Within HSE06 ΔSCF on r2SCAN+rVV10 geometries, a surface Si atom (bonded to 3 Si, and to O of the adsorbate; 0.3 Å below the adsorbate-free surface's top heavy atom; one of 2 alike) beside reacted MoO2Cl2 (split into ClMoO2 (on Si) and Cl (on Si)) on bare Si(100) in the p(2×2) buckled-dimer reconstruction (at a coverage of 0.85/nm²) (remark: its lab check passed, but had no case like this; other products may be lower) is found to have a Si 2p3/2 core ionization energy (relative to the vacuum level of the surface with no adsorbate, calibrated using one experimental peak) of 105.04 eV and a Si 2p3/2 core-level shift with respect to the substrate line of 0.75 eV.

The band of the Ta-O stretch of OH bonded to Ta (mixed with the bend of OH bonded to Ta; the higher in wavenumber of 2 such; one mode per cell) at the reacting site before the step Ta-O-H* + HfCl4 → Ta-O-HfCl3* + HCl (earlier: TaCl5 binds at O-H and loses Cl as HCl, then H2O replaces the grafted group's Cl with OH, releasing HCl (four times)) on low-cristobalite SiO<sub>2</sub>(101) (single-silanol coverage: 4.9 nm⁻²) (simulation cell of 1.6 nm²) was studied in r2SCAN+rVV10 (remark: such values missed their lab check in r2SCAN+rVV10), where its ν̃_harm equals 735 cm^-1.

the reaction Ir(MeCp)(cod)* + O* → Ir(cyclo[CCH2CH2CHCHCH2CH2CH])(MeCp)* + OH* on Ir(111) precovered with 5.0 O per nm² (1.61 nm² cell, cod: 1,5-cyclooctadiene) was studied in harmonic transition-state theory on r2SCAN+rVV10//rev-vdW-DF2 (remark: the same calculation in rev-vdW-DF2 missed its lab check on clean surfaces' barriers; may be too fast, as any rise to the separated fragments isn't counted), where its log10 of the forward reaction rate per site in s⁻¹ at unit coverages and 200 °C equals 3.8, its log10 of the forward reaction rate per site in s⁻¹ at unit coverages and 300 °C equals 5.4 and its log10 of the forward reaction rate per site in s⁻¹ at unit coverages and 400 °C equals 6.6.

Within spin-polarized r2SCAN+rVV10 on geometries relaxed without spin, an orthorhombic (Pca2_1) Hf<sub>0.5</sub>Zr<sub>0.5</sub>O<sub>2</sub>(001) ferroelectric capacitor with Ti-terminated TiN(111) electrodes at zero bias (8 cation planes thick, ordered alloy, rock-salt TiN strained to fit the film, abrupt single-domain model, polarization counted from cubic fluorite, with Ti in place of all the outermost cations at its top interface, polarized away from the top interface) (remark: the same calculation in HSE06 missed its lab check; the film became distorted at an interface) is found to have a Φ<sub>n</sub> (P pointing toward the interface) of 0.42 eV.